Simulation summary

triclinic C4Cl4S3 [P-1] was studied in r2SCAN+D3(BJ), where its longest center-to-vertex distance in the Cl coordination polyhedron equals 2.071 Å.